Computed values

## elementary step CH3CH2CH2CH3* + * → CH3CH2CH2CH2* + H* on Ir(111)
harmonic transition-state theory on RPBE//rev-vdW-DF2 results
lg(k_rev/s⁻¹) at 300 °C, site-normalised, unit coverages: 7.3
log10 of the fraction of gas-phase collisions with the surface that lead to reaction at 300 °C: -13.5

## elementary step SiH2Cl2* + * → SiHCl2* + H* on Ni(111)
harmonic transition-state theory on rev-vdW-DF2 results
remark: this method missed its lab check on barriers; it probably has a faster way to split; no saddle, as the path falls straight to the products; a reactant or product has no intact minimum
lg(k_rev/s⁻¹) at 300 °C, site-normalised, unit coverages: 9.9

## the reaction HCO* → CH* + O* on Rh(111) precovered with 4.0 CHC per nm², 1.01 nm² cell
harmonic transition-state theory on rev-vdW-DF2 results
remark: this method missed its lab check on clean surfaces' barriers; the surface itself rearranges; counts from the reactant's rearranged layer
lg(k_rev/s⁻¹) at 300 °C, site-normalised, unit coverages: -2.9

## cyclo[CH(SiI)CHCHCHCH]* → Cp* + SiI* (* = adsorbed) on Si-terminated tetragonal MoSi2(112)
harmonic transition-state theory on optB88-vdW//rev-vdW-DF2 results
remark: the same calculation in rev-vdW-DF2 missed its lab check on barriers; the surface itself rearranges; a lower minimum than the products' lies just after the saddle
lg(k_rev/s⁻¹) at 300 °C, site-normalised, unit coverages: 9.8

## reaction Cu(cyclo[CH2CH2CHCHCH2CHCHCH])* → Cu* + cyclo[CH2CH2CHCHCH2CHCHCH]* on Al-terminated θ-CuAl2(001)
harmonic transition-state theory on rev-vdW-DF2 results
remark: this method missed its lab check on barriers; the surface itself rearranges; the saddle has no imaginary mode on a rigid slab
lg(k_rev/s⁻¹) at 300 °C, site-normalised, unit coverages: 9.6

## the reaction NbF* + H* → Nb* + HF* on Si-terminated NbSi2(10-12)
harmonic transition-state theory on r2SCAN+rVV10//rev-vdW-DF2 results
remark: the same calculation in rev-vdW-DF2 missed its lab check on barriers; the surface itself rearranges; only an estimate, as no saddle converged
lg(k_rev/s⁻¹) at 300 °C, site-normalised, unit coverages: 12.7

## surface reaction CCN_ads → CN_ads + C_ads at the Co/Si-terminated (100) surface of CoSi
harmonic transition-state theory on r2SCAN+rVV10//rev-vdW-DF2 results
remark: the same calculation in rev-vdW-DF2 missed its lab check on barriers; the surface itself rearranges; the slab's lower magnetic state isn't used
lg(k_rev/s⁻¹) at 300 °C, site-normalised, unit coverages: 3.3

## reaction Hf(N(CH3)2)3(NH2)* → Hf(N(CH3)2)2(NH2)* + N(CH3)2* on Hf/N-terminated HfN(100)
harmonic transition-state theory on rev-vdW-DF2 results
remark: this method missed its lab check on barriers; the program warned about an electronic state
lg(k_rev/s⁻¹) at 300 °C, site-normalised, unit coverages: 7.0

## SiH3Br* → SiH2Br* + H* on the Si-terminated C54-TiSi2(111) surface
harmonic transition-state theory on RPBE//rev-vdW-DF2 results
remark: the saddle is mainly another motion than the bond's breaking
lg(k_rev/s⁻¹) at 300 °C, site-normalised, unit coverages: 6.0
log10 of the fraction of gas-phase collisions with the surface that lead to reaction at 300 °C: -8.5

## SiClF3* → SiClF2* + F* step on the Ni-terminated δ-Ni2Si(100) slab (axes b < a < c)
harmonic transition-state theory on RPBE//rev-vdW-DF2 results
remark: DFT didn't follow the whole path
lg(k_rev/s⁻¹) at 300 °C, site-normalised, unit coverages: 0.6
log10 of the fraction of gas-phase collisions with the surface that lead to reaction at 300 °C: -14.3

## the reaction NH3* + Br* → NH2* + HBr* on Al-terminated Al3Ti(110)
harmonic transition-state theory on RPBE//rev-vdW-DF2 results
remark: a lower path, on which other bonds change too, may exist
lg(k_rev/s⁻¹) at 300 °C, site-normalised, unit coverages: 8.6

## reaction Ta(N(CH3)2)5* → Ta(CH3NCH2)(N(CH3)2)4* + H* on Al-terminated Al3Ta(110)
harmonic transition-state theory on RPBE//rev-vdW-DF2 results
remark: the barrier may be too low, as DFT didn't follow the whole path
lg(k_rev/s⁻¹) at 300 °C, site-normalised, unit coverages: 10.2
log10 of the fraction of gas-phase collisions with the surface that lead to reaction at 300 °C: -19.2